Computed values

An O atom (bonded to 1 In and 2 Ga; 3.83 Å from the defect) at interstitial H (charge +1; as a hydroxyl; nearest metals In at 2.6 Å, Zn at 2.6 Å, Ga at 2.7 Å, In at 2.8 Å and Zn at 2.8 Å) in amorphous InGaZnO4 of low density (5.24 g/cm³) was studied in r2SCAN (remark: not checked against measurements; a learned potential made the glass; without the cell's charged background, about 0.2 eV higher per unit of positive charge; with the core hole its sign may differ), where its initial-state contribution to the O 1s binding energy shift from the average over O atoms in the defect-free film equals 0.13 eV and its initial-state contribution to the O 1s binding energy shift, referenced to the same atom with no defect present equals 0.16 eV.